DFT results

[scalar-relativistic LDA] Pd–Cd pair (neutral atoms, isolated), lowest electronic state found, relative to the separate atoms (remark: not checked against measurements): two-body interaction energy at 2.4 Å separation = -1.568 eV
[scalar-relativistic CCSD(T)] Ga–Ta pair (neutral atoms, isolated), lowest electronic state found, relative to the separate atoms (remark: not checked against measurements; lacks spin-orbit coupling, which matters here; less sure, as one determinant describes the pair poorly): two-body interaction energy at 1.8 Å separation = 4.024 eV
[scalar-relativistic MP2] Mg–Cs pair (neutral atoms, isolated), lowest electronic state found, relative to the separate atoms (remark: not checked against measurements): two-body interaction energy at 1.1 Å separation = 89.02 eV, two-body interaction energy at 1.2 Å separation = 64.65 eV, two-body interaction energy at 1.3 Å separation = 47.57 eV, two-body interaction energy at 1.4 Å separation = 35.14 eV, two-body interaction energy at 1.5 Å separation = 25.98 eV, two-body interaction energy at 1.6 Å separation = 19.28 eV
[scalar-relativistic ωB97M-V] an isolated pair of neutral Cs and Ir atoms, lowest electronic state found, relative to the separate atoms (remark: not checked against measurements; lacks spin-orbit coupling, which matters here): two-body interaction energy at 2 Å separation = 0.918 eV, two-body interaction energy at 2.2 Å separation = -0.717 eV, two-body interaction energy at 2.4 Å separation = -1.509 eV
[scalar-relativistic r2SCAN] an isolated pair of neutral Fe and Te atoms, lowest electronic state found, relative to the separate atoms (remark: not checked against measurements): two-body interaction energy at 2.2 Å separation = -2.737 eV
[scalar-relativistic r2SCAN] Ni–Cu pair (neutral atoms, isolated), lowest electronic state found, relative to the separate atoms (remark: not checked against measurements): two-body interaction energy at 0.6 Å separation = 653.7 eV, two-body interaction energy at 0.7 Å separation = 379.8 eV, two-body interaction energy at 0.8 Å separation = 228.4 eV, two-body interaction energy at 0.9 Å separation = 137.2 eV, two-body interaction energy at 1 Å separation = 81.80 eV, two-body interaction energy at 1.1 Å separation = 48.77 eV
[scalar-relativistic ωB97M-V] Sn–Cs pair (neutral atoms, isolated), lowest electronic state found, relative to the separate atoms (remark: not checked against measurements): two-body interaction energy at 0.35 Å separation = 9861.9 eV, two-body interaction energy at 0.4 Å separation = 6913.5 eV, two-body interaction energy at 0.45 Å separation = 4978.2 eV, two-body interaction energy at 0.5 Å separation = 3675.9 eV, two-body interaction energy at 0.6 Å separation = 2059.5 eV, two-body interaction energy at 0.7 Å separation = 1223.9 eV
[scalar-relativistic Hartree-Fock] Be–Cu pair (neutral atoms, isolated), lowest electronic state found, relative to the separate atoms (remark: not checked against measurements): two-body interaction energy at 0.35 Å separation = 652.9 eV, two-body interaction energy at 0.4 Å separation = 466.7 eV, two-body interaction energy at 0.45 Å separation = 343.9 eV, two-body interaction energy at 0.5 Å separation = 257.1 eV, two-body interaction energy at 0.6 Å separation = 145.4 eV, two-body interaction energy at 0.7 Å separation = 83.76 eV
[scalar-relativistic Hartree-Fock] an isolated pair of neutral Te and Xe atoms, lowest electronic state found, relative to the separate atoms (remark: not checked against measurements): two-body interaction energy at 0.8 Å separation = 819.5 eV, two-body interaction energy at 0.9 Å separation = 527.9 eV, two-body interaction energy at 1 Å separation = 343.5 eV, two-body interaction energy at 1.1 Å separation = 229.5 eV, two-body interaction energy at 1.2 Å separation = 157.8 eV, two-body interaction energy at 1.3 Å separation = 110.9 eV
[scalar-relativistic LDA] Ca–In pair (neutral atoms, isolated), lowest electronic state found, relative to the separate atoms (remark: not checked against measurements): two-body interaction energy at 0.25 Å separation = 10109.9 eV, two-body interaction energy at 0.3 Å separation = 6678.6 eV, two-body interaction energy at 0.35 Å separation = 4496.3 eV, two-body interaction energy at 0.4 Å separation = 3153.5 eV, two-body interaction energy at 0.45 Å separation = 2284.7 eV, two-body interaction energy at 0.5 Å separation = 1702.5 eV
[scalar-relativistic CCSD(T)] Be–Kr pair (neutral atoms, isolated), lowest electronic state found, relative to the separate atoms (remark: not checked against measurements): two-body interaction energy at 0.1 Å separation = 10008.6 eV, two-body interaction energy at 0.125 Å separation = 6931.7 eV, two-body interaction energy at 0.15 Å separation = 5010.5 eV, two-body interaction energy at 0.2 Å separation = 2873.6 eV, two-body interaction energy at 0.25 Å separation = 1825.3 eV, two-body interaction energy at 0.3 Å separation = 1254.5 eV
[scalar-relativistic ωB97M-V] an isolated pair of neutral Cr and La atoms, lowest electronic state found, relative to the separate atoms (remark: not checked against measurements): two-body interaction energy at 2.2 Å separation = -0.718 eV
[scalar-relativistic MP2] an isolated pair of neutral Ru and I atoms, lowest electronic state found, relative to the separate atoms (remark: not checked against measurements): two-body interaction energy at 0.35 Å separation = 8849.1 eV, two-body interaction energy at 0.4 Å separation = 6107.2 eV, two-body interaction energy at 0.45 Å separation = 4413.3 eV, two-body interaction energy at 0.5 Å separation = 3285.4 eV, two-body interaction energy at 0.6 Å separation = 1876.4 eV, two-body interaction energy at 0.7 Å separation = 1081.7 eV
[scalar-relativistic Hartree-Fock] Y–Mo pair (neutral atoms, isolated), lowest electronic state found, relative to the separate atoms (remark: not checked against measurements): two-body interaction energy at 0.3 Å separation = 10001.4 eV, two-body interaction energy at 0.35 Å separation = 6734.2 eV, two-body interaction energy at 0.4 Å separation = 4791.2 eV, two-body interaction energy at 0.45 Å separation = 3401.3 eV, two-body interaction energy at 0.5 Å separation = 2430.8 eV, two-body interaction energy at 0.6 Å separation = 1348.7 eV
[scalar-relativistic ωB97M-V] Li–Cr pair (neutral atoms, isolated), lowest electronic state found, relative to the separate atoms (remark: not checked against measurements): two-body interaction energy at 0.3 Å separation = 700.5 eV, two-body interaction energy at 0.35 Å separation = 477.5 eV, two-body interaction energy at 0.4 Å separation = 336.9 eV, two-body interaction energy at 0.45 Å separation = 245.5 eV, two-body interaction energy at 0.5 Å separation = 184.1 eV, two-body interaction energy at 0.6 Å separation = 110.1 eV
[scalar-relativistic MP2] an isolated pair of neutral C and Hf atoms, lowest electronic state found, relative to the separate atoms (remark: not checked against measurements; lacks spin-orbit coupling, which matters here): two-body interaction energy at 1.5 Å separation = -2.688 eV, two-body interaction energy at 1.6 Å separation = -4.153 eV
[scalar-relativistic ωB97M-V] Al–Os pair (neutral atoms, isolated), lowest electronic state found, relative to the separate atoms (remark: not checked against measurements): two-body interaction energy at 0.25 Å separation = 9277.6 eV, two-body interaction energy at 0.3 Å separation = 5911.0 eV, two-body interaction energy at 0.35 Å separation = 3962.7 eV, two-body interaction energy at 0.4 Å separation = 2761.4 eV, two-body interaction energy at 0.45 Å separation = 1968.8 eV, two-body interaction energy at 0.5 Å separation = 1423.2 eV
[scalar-relativistic ωB97M-V] Ar–Cs pair (neutral atoms, isolated), lowest electronic state found, relative to the separate atoms (remark: not checked against measurements): two-body interaction energy at 3.25 Å separation = 0.121 eV, two-body interaction energy at 3.5 Å separation = 0.056 eV, two-body interaction energy at 3.75 Å separation = 0.030 eV
[scalar-relativistic PBE0] Cr–W pair (neutral atoms, isolated), lowest electronic state found, relative to the separate atoms (remark: not checked against measurements): two-body interaction energy at 0.7 Å separation = 661.8 eV, two-body interaction energy at 0.8 Å separation = 368.4 eV, two-body interaction energy at 0.9 Å separation = 209.4 eV
[scalar-relativistic LDA] I–Tl pair (neutral atoms, isolated), lowest electronic state found, relative to the separate atoms (remark: not checked against measurements): two-body interaction energy at 0.4 Å separation = 9095.4 eV, two-body interaction energy at 0.45 Å separation = 6385.0 eV, two-body interaction energy at 0.5 Å separation = 4641.2 eV, two-body interaction energy at 0.6 Å separation = 2608.1 eV, two-body interaction energy at 0.7 Å separation = 1516.1 eV, two-body interaction energy at 0.8 Å separation = 921.4 eV
[scalar-relativistic ωB97M-V] Cu–Re pair (neutral atoms, isolated), lowest electronic state found, relative to the separate atoms (remark: not checked against measurements; lacks spin-orbit coupling, which matters here): two-body interaction energy at 1.6 Å separation = 9.436 eV, two-body interaction energy at 1.8 Å separation = 3.221 eV, two-body interaction energy at 2 Å separation = 0.545 eV, two-body interaction energy at 2.2 Å separation = -0.539 eV
[scalar-relativistic CCSD(T)] an isolated pair of neutral Cu and Y atoms, lowest electronic state found, relative to the separate atoms (remark: not checked against measurements; less sure, as one determinant describes the pair poorly): two-body interaction energy at 1.5 Å separation = 11.28 eV, two-body interaction energy at 1.6 Å separation = 7.081 eV
[scalar-relativistic ωB97M-V] Fe–Ru pair (neutral atoms, isolated), lowest electronic state found, relative to the separate atoms (remark: not checked against measurements): two-body interaction energy at 0.25 Å separation = 11573.0 eV, two-body interaction energy at 0.3 Å separation = 7444.8 eV, two-body interaction energy at 0.35 Å separation = 4991.1 eV, two-body interaction energy at 0.4 Å separation = 3473.6 eV, two-body interaction energy at 0.45 Å separation = 2478.2 eV, two-body interaction energy at 0.5 Å separation = 1815.9 eV
[scalar-relativistic r2SCAN] Kr–W pair (neutral atoms, isolated), lowest electronic state found, relative to the separate atoms (remark: not checked against measurements; lacks spin-orbit coupling, which matters here): two-body interaction energy at 1.1 Å separation = 144.1 eV, two-body interaction energy at 1.2 Å separation = 94.87 eV, two-body interaction energy at 1.3 Å separation = 63.72 eV, two-body interaction energy at 1.4 Å separation = 42.96 eV, two-body interaction energy at 1.5 Å separation = 28.84 eV, two-body interaction energy at 1.6 Å separation = 19.41 eV
[scalar-relativistic LDA] P–Cd pair (neutral atoms, isolated), lowest electronic state found, relative to the separate atoms (remark: not checked against measurements): two-body interaction energy at 0.6 Å separation = 766.5 eV, two-body interaction energy at 0.7 Å separation = 470.0 eV, two-body interaction energy at 0.8 Å separation = 285.9 eV, two-body interaction energy at 0.9 Å separation = 173.4 eV, two-body interaction energy at 1 Å separation = 107.3 eV, two-body interaction energy at 1.1 Å separation = 67.94 eV
[scalar-relativistic MP2] Ar–Mn pair (neutral atoms, isolated), lowest electronic state found, relative to the separate atoms (remark: not checked against measurements): two-body interaction energy at 0.6 Å separation = 522.0 eV, two-body interaction energy at 0.7 Å separation = 298.4 eV, two-body interaction energy at 0.8 Å separation = 172.5 eV, two-body interaction energy at 0.9 Å separation = 106.9 eV, two-body interaction energy at 1 Å separation = 71.73 eV, two-body interaction energy at 1.1 Å separation = 48.54 eV
[scalar-relativistic Hartree-Fock] Sn–Ba pair (neutral atoms, isolated), lowest electronic state found, relative to the separate atoms (remark: not checked against measurements): two-body interaction energy at 0.8 Å separation = 788.7 eV, two-body interaction energy at 0.9 Å separation = 503.0 eV, two-body interaction energy at 1 Å separation = 324.6 eV, two-body interaction energy at 1.1 Å separation = 214.7 eV, two-body interaction energy at 1.2 Å separation = 146.4 eV, two-body interaction energy at 1.3 Å separation = 102.3 eV
[scalar-relativistic LDA] Ga–Pd pair (neutral atoms, isolated), lowest electronic state found, relative to the separate atoms (remark: not checked against measurements): two-body interaction energy at 0.3 Å separation = 8889.5 eV, two-body interaction energy at 0.35 Å separation = 5944.2 eV, two-body interaction energy at 0.4 Å separation = 4133.4 eV, two-body interaction energy at 0.45 Å separation = 2984.0 eV, two-body interaction energy at 0.5 Å separation = 2142.0 eV, two-body interaction energy at 0.6 Å separation = 1123.6 eV
[scalar-relativistic PBE0] Mo–Ir pair (neutral atoms, isolated), lowest electronic state found, relative to the separate atoms (remark: not checked against measurements; lacks spin-orbit coupling, which matters here): two-body interaction energy at 1.1 Å separation = 140.9 eV, two-body interaction energy at 1.2 Å separation = 84.19 eV, two-body interaction energy at 1.3 Å separation = 49.13 eV, two-body interaction energy at 1.4 Å separation = 27.53 eV, two-body interaction energy at 1.5 Å separation = 14.32 eV, two-body interaction energy at 1.6 Å separation = 6.360 eV
[scalar-relativistic CCSD(T)] P–Hg pair (neutral atoms, isolated), lowest electronic state found, relative to the separate atoms (remark: not checked against measurements): two-body interaction energy at 1.8 Å separation = 4.326 eV, two-body interaction energy at 2 Å separation = 1.819 eV, two-body interaction energy at 2.2 Å separation = 0.901 eV, two-body interaction energy at 2.4 Å separation = 0.367 eV, two-body interaction energy at 2.6 Å separation = 0.159 eV
[scalar-relativistic LDA] an isolated pair of neutral Mn and Hg atoms, lowest electronic state found, relative to the separate atoms (remark: not checked against measurements): two-body interaction energy at 1.3 Å separation = 48.00 eV, two-body interaction energy at 1.4 Å separation = 32.35 eV, two-body interaction energy at 1.5 Å separation = 21.68 eV, two-body interaction energy at 1.6 Å separation = 14.42 eV, two-body interaction energy at 1.8 Å separation = 6.031 eV, two-body interaction energy at 2 Å separation = 2.269 eV
[scalar-relativistic Hartree-Fock] Si–Ar pair (neutral atoms, isolated), lowest electronic state found, relative to the separate atoms (remark: not checked against measurements): two-body interaction energy at 1.6 Å separation = 7.755 eV, two-body interaction energy at 1.8 Å separation = 3.852 eV, two-body interaction energy at 2 Å separation = 2.035 eV, two-body interaction energy at 2.2 Å separation = 1.125 eV, two-body interaction energy at 2.4 Å separation = 0.636 eV, two-body interaction energy at 2.6 Å separation = 0.360 eV